DFT results

Crystal, Symmetry, Case, Method, Remark, Formation energy [eV]
Zr6MnIn2, P-62m, "neutral Zr interstitial, 27-atom cell, from the pure elements", r²SCAN+rVV10, -, 3.1
Si2Se, -, "neutral Si-on-Se antisite in a sheet, 24-atom cell, Se-rich", r²SCAN, -, 2.6
monoclinic CdPb6S8Sn, "P2/m, monoclinic", "neutral lead-site vacancy (site 1 of 4), 32-atom cell, from the pure elements", rev-vdW-DF2, doubtful: it includes the strain energy of another functional's geometry, 1.9
orthorhombic ordered In0.75Ga0.25As0.75Sb0.25, "Pmm2, orthorhombic", "neutral arsenic antisite on the antimony site, 32-atom cell, from the pure elements", BLYP, doubtful: it includes the strain energy of another functional's geometry, -0.7
NaBaGaF6, P312, "neutral F interstitial, 27-atom cell, from the pure elements", SevenNet-0 (machine-learned potential), -, -0.2
trigonal Be3HgTe6Zn2, "P3m1, trigonal", "neutral beryllium-site vacancy (site 2 of 3), 36-atom cell, from the pure elements", SevenNet-l3i5 (machine-learned potential), -, 1.1
Y8Ni, P-62m, "neutral Y vacancy (13-fold site), 27-atom cell, Ni-rich", r²SCAN, -, 1.7
monoclinic I2SSb2Se, "Pm, monoclinic", "neutral sulfur antisite on the iodine site (3-fold site), 24-atom cell, from the pure elements", LDA, -, 1.3
monoclinic C3Hf2N4Zr5, "Cm, monoclinic", "neutral zirconium-site vacancy (site 2 of 5), 42-atom cell, from the pure elements", PBEsol, -, 6.5
triclinic ordered PbS0.625Se0.375, "P-1, triclinic", "neutral interstitial selenium, 32-atom cell, from the pure elements", r²SCAN, -, 1.8
monoclinic ordered Ga0.5Al0.5As, "Pm, monoclinic", "neutral aluminum-site vacancy (site 3 of 3), 48-atom cell, from the pure elements", PET-OMat-S (machine-learned potential), -, 3.5
rhombohedral Mn3Ru3V2, "R3m, rhombohedral", "neutral ruthenium-site vacancy (site 2 of 3), 32-atom cell, from the pure elements", PBEsol, doubtful, 2.1
orthorhombic NaO6SrTa2, "Cmmm, orthorhombic", "neutral interstitial oxygen, 30-atom cell, from the pure elements", SevenNet-l3i5 (machine-learned potential), -, -0.9
monoclinic ordered Mg0.4Cd0.6Te, "Cm, monoclinic", "neutral tellurium-site vacancy (site 2 of 5), 30-atom cell, from the pure elements", LDA, doubtful: it includes the strain energy of another functional's geometry, 3.5
rhombohedral Ge4NiPt3Ti4, "R3m, rhombohedral", "neutral germanium-site vacancy (site 2 of 4), 36-atom cell, from the pure elements", MACE-MPA-0 (machine-learned potential), -, 3.0
trigonal Ag2In3La3Rh, "P31m, trigonal", "neutral lanthanum-site vacancy, 27-atom cell, from the pure elements", SevenNet-0 (machine-learned potential), -, 2.1
orthorhombic CaCuGe2SiSr, "Fmmm, orthorhombic", "neutral calcium antisite on the strontium site, 24-atom cell, from the pure elements", SevenNet-l3i5 (machine-learned potential), -, 0.1
orthorhombic Br4NaTl3, "Cmmm, orthorhombic", "neutral thallium-site vacancy (site 2 of 2), 32-atom cell, from the pure elements", HSE06, doubtful: it includes the strain energy of another functional's geometry, 2.1
Au3In4, C2/m, "neutral Au vacancy (next to 1 Au and 7 In), 28-atom cell, Au-rich", PET-MAD-S 1.6 (machine-learned potential), doubtful, 1.0
cubic titanium orthosilicate, "F-43m, cubic", "neutral silicon antisite on the titanium site, 24-atom cell, from the pure elements", WC, -, 1.9
rhombohedral GaGeSb, "R-3m, rhombohedral", "neutral hydrogen at an interstitial site, 24-atom cell, from the pure elements", r²SCAN+SOC, doubtful: it includes the strain energy of another functional's geometry, 1.2
cubic CoRh7, "Fm-3m, cubic", "neutral cobalt antisite on the rhodium site (next to 2 Co and 10 Rh), 32-atom cell, Rh-rich", MACE-MPA-0 (machine-learned potential), not the ground state, -0.1
SrCaAg2As2, P-3m1, "neutral As interstitial, 24-atom cell, from the pure elements", PBEsol, -, 1.6
monoclinic HfIn2Se3, "P2_1/m, monoclinic", "neutral interstitial hafnium, 48-atom cell, from the pure elements", LDA, doubtful: it includes the strain energy of another functional's geometry, 0.7